* amorphous In-Ga-Zn oxide (In:Ga:Zn = 1:1:2), Zn atom (bonded to 4 O; 3.91 Å from the defect) at interstitial H (charge -1; as a hydroxyl; nearest metals Zn at 2.4 Å, Zn at 2.4 Å, Zn at 2.5 Å, Ga at 2.8 Å and In at 3.0 Å): LAK on r2SCAN geometries (remark: such values missed their lab check; a learned potential made the glass; it may ionize in a larger cell; metals trap two of the electrons, and in HSE06 such forms are almost never as stable as charge +1) ⁶⁷Zn quadrupole coupling C_Q (eQV_zz/h) 20.3 MHz
* bare Ru(0001), reacted GeCl4 (split into ClGe (on Ru) and 3 × Cl (on Ru)), coverage 0.99 per nm²: r2SCAN on r2SCAN+rVV10 geometries (remark: other products may be lower) electron work function (EWF) with adsorbate 5.29 eV
* Ca-doped polar orthorhombic Hf0.5Zr0.5O2 (Pca2₁) with Ca on 3.12% of cation sites and charge-compensating vacancies on 1.56% of O sites, lattice-matched to the polar phase's (001) plane under -3% biaxial strain, own minimum-energy orientation, cation disorder from a single Zr16Hf15CaO63 SQS: r2SCAN+rVV10 (remark: not checked against measurements) shortest pseudocubic lattice parameter 4.894 angstrom, bpc (apc ≤ bpc ≤ cpc) 5.095 angstrom, longest edge of the pseudocubic cell 5.314 angstrom
* amorphous HfO2 with 6.7 OH per 100 Å² of surface, trimethylamine adsorbed, 1.19 nm² periodic slab model: r2SCAN+rVV10 (remark: one patch of a glass that a learned potential made) d_min(N_molecule–Hf_surface) 2.56 angstrom, Bader net charge of the adsorbate 0.04 e
* CsCl-type IrAl(110) / 3.2 O atoms nm⁻² / CsCl-type IrAl(110), lower layer first, close-packed rows parallel: LAK + Landauer transport (remark: the same calculation in r2SCAN missed its lab check on sharp joins of pure metals; an idealized interface) ASR (area-specific resistance) 5.59 fΩ m², R̄ 61.2 %, G/A (Landauer) 0.1095 ×10¹⁵ S/m²
* a free-standing (001) film of 6 cation layers cut from polar orthorhombic (Pca21) HfO2, polar axis c, 1×2 cell, with 2 × (OH⁻ added on the positive face and H⁺ added on the negative face), doped with 2 Sm for Hf and 1 O vacancy per 52 Å² cell, dopants in the middle layers: r2SCAN+rVV10 (remark: not checked against measurements; the doped film is only metastable) solution energy (taking up bixbyite Sm2O3 and giving off monoclinic HfO2) -0.061 eV per Sm
* a free-standing (101) film of 8 cation layers cut from polar orthorhombic (Pca21) ZrO2, polar axis c, at +3% biaxial strain, bare: r2SCAN+rVV10 (remark: not checked against measurements) relative energy of the identically strained bulk counterpart (unstrained monoclinic P21/c bulk taken as zero) 97.3 meV per cation
* iPrOH adsorbed on bare Cu(111), coverage 1.14 × 10¹⁴ cm⁻², molecular state: r2SCAN+rVV10 adsorbate charge state from Bader charge analysis (net charge, electron gain negative) 0.00 e, adsorbate-induced work function change -0.97 eV
* bare Pt(111), reaction Ru(chd)(CO)3 → Ru(chd)(CO)2* + CO* (Ru(chd)(CO)3 = tricarbonyl(1,3-cyclohexadiene)ruthenium), 1.07 nm² cell, gas at 10 Pa: transition-state theory on optB88-vdW//r2SCAN+rVV10 (remark: r2SCAN+rVV10 missed its lab check on sticking probabilities; a lower path may exist; its electronic state is in doubt; the adsorbed molecule has a nearly broken bond) lg(r_net / s⁻¹) per site, competing pathways excluded, T = 150 °C 4.2, lg(r_net / s⁻¹) per site, competing pathways excluded, T = 250 °C 4.2, lg(r_net / s⁻¹) per site, competing pathways excluded, T = 350 °C 4.1, lg(r_net / s⁻¹) per site, competing pathways excluded, T = 450 °C 4.1
* HfO2 (amorphous) between the (0001) faces of two ruthenium electrodes, mean line of the regular O atoms 3 to 5.5 Å from the metal in the amorphous HfO2 in a stack: r2SCAN ΔSCF (remark: one small model of the interface; the stack has a lower, rebuilt form; the oxide's binding energies are probably too high) oxygen 1s photoelectron binding energy Eb below the Fermi level, calibrated to one experimental reference line 530.32 eV
* an isolated pair of neutral Li and Bi atoms, lowest electronic state found, the interaction energy over the bare nuclei's repulsion: scalar-relativistic r2SCAN (remark: not checked against measurements; lacks spin-orbit coupling, which matters here) screening function of the repulsive pair potential at 1.3 Å 0.00499, screening function of the repulsive pair potential at 1.4 Å 0.00380, screening function of the repulsive pair potential at 1.5 Å 0.00292, screening function of the repulsive pair potential at 1.6 Å 0.00212, screening function of the repulsive pair potential at 1.8 Å 0.000930, screening function of the repulsive pair potential at 2 Å 0.000153
* gaseous IrH2F, name: fluorodihydridoiridium: ωB97X-D3(BJ) iridium–hydrogen distance (centre to ligand) 1.534 angstrom, Ir–F distance 1.864 angstrom, F–Ir–H angle 106 deg, angle H-Ir-H 87 deg
* amorphous oxide with a metal composition of In:Ga:Zn = 2:2:1, O atom (bonded to 3 In and 1 Zn at 2.15 to 2.23 Å), pristine structure from quench run 7: HSE06 on r2SCAN geometries (remark: such values missed their lab check; a learned potential made the glass) electric quadrupole coupling constant C_Q of the O-17 nucleus 2.25 MHz
* Si–N bond cleavage by F⁻ in the silicon nitride cluster model Si(NH2)2F-NHSiH3 in aqueous solution, microsolvated by 6 extra waters, 1 mol/L etchant, associative route, not the most favorable path found: r2SCAN-D4/SMD//B3LYP-D4 (remark: this method missed its lab check; ωB97M-V's Si-N barriers are far below those from measured etch rates) ΔG‡ at 25 °C (maximum rise in G from the reactants or any prior minimum) 56.7 kJ mol⁻¹
* Ga dangling bond (backed by three As) with added F near the interface of Al2O3 on In0.5Ga0.5As(110), 0.8 Å inside In0.5Ga0.5As from its lower (110) interface with Al2O3 (interface 2): HSE06 (remark: one site in one model; the site was built around H, so may be tight; a lower structure may be missing; a nearby site is lower; a lower state of another sort isn't counted; not checked against measurements) E_bind of F (isolated-atom reference, positive = stable against loss of the atom), same charge 0 with and without the atom 5.26 eV, binding energy of F in the p-type limit (EF at the In0.5Ga0.5As VBM, free-atom reference, positive if bound) 4.03 eV, fluorine binding energy referenced to the isolated atom (Fermi energy at the center of the In0.5Ga0.5As bandgap, positive if favorable) 4.29 eV, E_bind(F) (isolated-atom reference, exothermic positive, EF = E_CBM of In0.5Ga0.5As) 4.55 eV
* adsorbate-free W(110), F atom (bonded to Mo; one of 3 alike) of intact adsorbed MoF6, coverage = 0.88/nm2: RPBE ΔSCF on r2SCAN+rVV10 geometries (remark: its lab check passed, but had no case like this; partly dissociated, with a bond stretched by over 18%; at best metastable, as a reacted form is lower) binding energy of the F 1s photoemission line (zero at the Fermi level, calibrated using one measured line) 683.38 eV